| Compound | Symmetry | System | Theory | Remark | Result |
|---|---|---|---|---|---|
| Ir2PdSc4Zn | #166 | gallium at the zinc position (GaZn), 1 in 4 | BEEF-vdW | - | density of states within about 0.4 eV of the Fermi level 0.596 states/eV per atom |
| Ca2CuGe3Pd2 | #6 | - | r²SCAN+D3(BJ) | - | density of states within about 0.4 eV of the Fermi level 0.512 states/eV per atom |
| AgPd9Pt2 | #123 | - | HISS | - | density of states within about 0.4 eV of the Fermi level 0.878 states/eV per atom |
| Ca2Ir3Si | #166 | neutral vacancy on the calcium sublattice (VCa), 24-atom cell | r²SCAN+rVV10 | - | density of states within about 0.4 eV of the Fermi level 0.697 states/eV per atom |
| Ni5PdPt2 | #160 | - | GGA-PBEsol | - | density of states within about 0.4 eV of the Fermi level 1.457 states/eV per atom; spin polarisation near the Fermi level -59.38 %; largest spin moment on one atom 0.771 μB |
| W4Mo2C3 | Cm | neutral C vacancy (site 1 of 2), 27-atom cell | MS-PBEl | - | density of states within about 0.4 eV of the Fermi level 0.507 states/eV per atom |
| A15 SbV3 | #223 | indium at the antimony position (In_Sb), 1 in 8 | HSE | - | density of states within about 0.4 eV of the Fermi level 0.487 states/eV per atom |
| MoNbS8W2 | #44 | neutral vacancy on the sulfur sublattice (VS) (site 2 of 4), 24-atom cell | rVV10 | - | density of states within about 0.4 eV of the Fermi level 0.216 states/eV per atom |
| Ti6N2O | P-31m | Bi substituting for Ti, 16.7% Bi | r²SCAN+rVV10 | - | density of states within about 0.4 eV of the Fermi level 0.453 states/eV per atom |
| rutile VO2 | P42/mnm | Sc substituting for V, 1 in 8 | MGGAC | - | density of states within about 0.4 eV of the Fermi level 0.299 states/eV per atom; spin polarisation near the Fermi level 99.52 %; net spin moment of the cell 6.005 μB; largest spin moment on one atom 1.278 μB |
| MoNb2P5Ta2 | #187 | bismuth at the tantalum position (BiTa), 1 in 6 | r²SCAN | - | density of states within about 0.4 eV of the Fermi level 0.346 states/eV per atom |
| AtCs4O5 | #79 | neutral vacancy on the cesium sublattice (VCs), 30-atom cell | r²SCAN | doubtful: the average over energy may be far from the value at the Fermi level itself, and can even change the other way | density of states within about 0.4 eV of the Fermi level 0.275 states/eV per atom |
| C2SeTeZr4 | #187 | - | GGA-PBEsol | - | density of states within about 0.4 eV of the Fermi level 0.245 states/eV per atom |
| GeSb3 | #166 | - | LDA | - | density of states within about 0.4 eV of the Fermi level 0.372 states/eV per atom; elastic constant C11 94.00 GPa; elastic constant C12 44.02 GPa; elastic constant C13 24.79 GPa; elastic constant C33 45.76 GPa; elastic constant C44 1.17 GPa |
| Al4ScY3 | #229 | - | r²SCAN | - | density of states within about 0.4 eV of the Fermi level 0.421 states/eV per atom; shear modulus (Hill average) 39.29 GPa; Young's modulus (Hill average) 99.01 GPa; energy of mixing from YAl and ScAl in the Pm-3m structure 27.91 meV/atom; Poisson's ratio (Hill average) 0.260 |
| HfCr2 | Fd-3m | neutral Cr vacancy, 24-atom cell | GGA-PBEsol | - | density of states within about 0.4 eV of the Fermi level 0.987 states/eV per atom |
| B8Co2MnNi4Pt | #8 | - | GGA-PBEsol | - | density of states within about 0.4 eV of the Fermi level 0.419 states/eV per atom |
| ClI2Zr | #40 | tantalum at the zirconium position (TaZr), 1 in 8 | MS-PBEl | doubtful | density of states within about 0.4 eV of the Fermi level 0.477 states/eV per atom |
| Al2C3Hf2Ti3 | #166 | neutral vacancy on the aluminum sublattice (VAl), 40-atom cell | GGA-PBEsol | - | density of states within about 0.4 eV of the Fermi level 0.408 states/eV per atom |
| L12 Co3Cr | - | - | r²SCAN | - | density of states within about 0.4 eV of the Fermi level 1.276 states/eV per atom |
| HfNb2O8Ti | #6 | neutral vacancy on the oxygen sublattice (VO) (site 1 of 8), 24-atom cell | HSE | doubtful: the average over energy may be far from the value at the Fermi level itself, and can even change the other way | density of states within about 0.4 eV of the Fermi level 0.199 states/eV per atom |
| PW3 | #5 | tellurium at the phosphorus position (TeP), 1 in 8 | r²SCAN+SOC | - | density of states within about 0.4 eV of the Fermi level 0.591 states/eV per atom |
| Au6Ba2Ge3 | #157 | neutral vacancy on the germanium sublattice (VGe), 33-atom cell | HSE | - | density of states within about 0.4 eV of the Fermi level 0.299 states/eV per atom |
| TiMo3Se8 | Pmm2 | - | GFN1-xTB (tight binding) | doubtful: it relaxed to a cell whose proportions differ from the given one's by over 8% | density of states within about 0.4 eV of the Fermi level 0.493 states/eV per atom |